First-principles data

We ran DFT (r2SCAN) on B substituting for Ge in plane 2 (site 3, 1 Ge and 3 Si neighbors) at the a-Ti<sub>0.33</sub>(Si,Ge)0.67/Si<sub>0.5</sub>Ge<sub>0.5</sub> interface, sample 1 and found that its volume added by the dopant is -13.0 Å³, its energy left once the dopant is taken out is 0.0012 eV and its volume change left once the dopant is taken out, in size is 0.10 Å³.
We ran DFT (r2SCAN) on the B-on-Si defect in atomic layer 3 (site 3, next to 4 Si atoms) of the Si/amorphous Ti<sub>0.50</sub>Si<sub>0.50</sub> junction, sample 6 and found that its volume added by the dopant is -10.8 Å³, its energy left once the dopant is taken out is 0.00021 eV and its volume change left once the dopant is taken out, in size is 0.15 Å³.
We ran DFT (r2SCAN) on Ga for Ge in plane 4 (site 3, with 2 Ge and 2 Si as neighbours) at a contact of amorphous Ti0.50(Si,Ge)0.50 on Si0.5Ge0.5, sample 10 and found that its volume added by the dopant is -2.28 Å³, its energy left once the dopant is taken out is 0.00033 eV and its volume change left once the dopant is taken out, in size is 0.42 Å³.
We ran DFT (r2SCAN) on the Sn dopant occupying Si site 1 in plane 1 of an amorphous Ti<sub>0.62</sub>Si<sub>0.38</sub> contact to Si (2 Ti and 5 Si nearest neighbors, sample 2) and found that its volume added by the dopant is 16.5 Å³, its energy left once the dopant is taken out is 0.00056 eV and its volume change left once the dopant is taken out, in size is 0.0042 Å³.
We ran DFT (r2SCAN) on selenium replacing silicon at site 2 (surrounded by 2 Ge and 2 Si) in atomic layer 4 of sample 13 of an amorphous Ti<sub>0.50</sub>(Si,Ge)0.50 contact on Si<sub>0.5</sub>Ge<sub>0.5</sub> and found that its volume added by the dopant is 7.63 Å³, its energy left once the dopant is taken out is 0.00056 eV and its volume change left once the dopant is taken out, in size is 0.16 Å³.
We ran DFT (r2SCAN) on the Se dopant occupying Si site 2 in plane 1 of an amorphous Ti<sub>0.50</sub>Si<sub>0.50</sub> contact to Si (2 Ti and 3 Si nearest neighbors, sample 13) and found that its volume added by the dopant is 11.2 Å³, its energy left once the dopant is taken out is -0.00037 eV and its volume change left once the dopant is taken out, in size is 0.32 Å³.
When the phosphorus interstitial at site 3 (4 Ti and 4 Si neighbours) in an amorphous Ti<sub>0.50</sub>Si<sub>0.50</sub> contact layer on silicon (sample 17) is calculated with DFT (r2SCAN), the volume added by the dopant is 11.6 Å³, the energy left once the dopant is taken out is 0.00021 eV and the volume change left once the dopant is taken out, in size is 0.069 Å³.
We ran DFT (r2SCAN) on C for Si in plane 1 (site 1, with 1 Ti and 4 Si as neighbours) at a contact of amorphous Ti0.50Si0.50 on Si, sample 4 and found that its volume added by the dopant is -7.05 Å³, its energy left once the dopant is taken out is 2e-05 eV and its volume change left once the dopant is taken out, in size is 0.12 Å³.
When Ga for Si in plane 3 (site 1, with 4 Si as neighbours) at a contact of amorphous Ti0.50Si0.50 on Si, sample 11 is calculated with DFT (r2SCAN), the volume added by the dopant is -0.156 Å³, the energy left once the dopant is taken out is 0.00052 eV and the volume change left once the dopant is taken out, in size is 0.20 Å³.
We ran DFT (r2SCAN) on As in a void of the film (site 1, with 4 Ti, 2 Ge and 1 Si as neighbours) at a contact of amorphous Ti0.62(Si,Ge)0.38 on Si0.5Ge0.5, sample 4 and found that its volume added by the dopant is 9.74 Å³, its energy left once the dopant is taken out is 0.00026 eV and its volume change left once the dopant is taken out, in size is 0.023 Å³.
We ran DFT (r2SCAN) on the Sb-on-Si defect in atomic layer 3 (site 1, next to 4 Si atoms) of the Si/amorphous Ti<sub>0.50</sub>Si<sub>0.50</sub> junction, sample 14 (remark: the film changed) and found that its volume added by the dopant is 20.1 Å³, its energy left once the dopant is taken out is -0.086 eV and its volume change left once the dopant is taken out, in size is 4.3 Å³.
We ran DFT (r2SCAN) on C for Ge in plane 1 (site 6, with 1 Ti, 1 Ge and 2 Si as neighbours) at a contact of amorphous Ti0.50(Si,Ge)0.50 on Si0.5Ge0.5, wide sample 6 and found that its volume added by the dopant is -21.3 Å³, its energy left once the dopant is taken out is 0.0027 eV and its volume change left once the dopant is taken out, in size is 2.1 Å³.
We ran DFT (r2SCAN) on antimony replacing silicon at site 1 (surrounded by 2 Ge and 2 Si) in atomic layer 3 of sample 1 of an amorphous Ti<sub>0.50</sub>(Si,Ge)0.50 contact on Si<sub>0.5</sub>Ge<sub>0.5</sub> and found that its volume added by the dopant is 8.39 Å³, its energy left once the dopant is taken out is 0.0013 eV and its volume change left once the dopant is taken out, in size is 0.14 Å³.
We ran DFT (r2SCAN) on Sb for Si in plane 2 (site 4, with 1 Co and 4 Si as neighbours) at a contact of amorphous Co0.50Si0.50 on Si, sample 2 and found that its volume added by the dopant is 9.53 Å³, its energy left once the dopant is taken out is 0.00021 eV and its volume change left once the dopant is taken out, in size is 0.099 Å³.
When a-Ni<sub>0.50</sub>Ge<sub>0.50</sub>/Ge contact sample #3 with Ge-site S in the film (site #2, neighbors 2 × Ni, 3 × Ge) is calculated with DFT (r2SCAN), the volume added by the dopant is -3.85 Å³, the energy left once the dopant is taken out is 0.00065 eV and the volume change left once the dopant is taken out, in size is 0.045 Å³.
We ran DFT (r2SCAN) on antimony replacing silicon at site 2 (surrounded by 3 Ge and 1 Si) in atomic layer 5 of sample 4 of an amorphous Ni<sub>0.50</sub>(Si,Ge)0.50 contact on Si<sub>0.5</sub>Ge<sub>0.5</sub> and found that its volume added by the dopant is 9.44 Å³, its energy left once the dopant is taken out is 0.0017 eV and its volume change left once the dopant is taken out, in size is 0.33 Å³.